Si diffusion along the Σ3 (110) twist grain boundary in bcc W by RPBE (remark: the same calculation in r2SCAN missed its lab check) -> ΔE for moving the solute from its most stable bulk W site to the segregation site (negative = downhill) -0.31 eV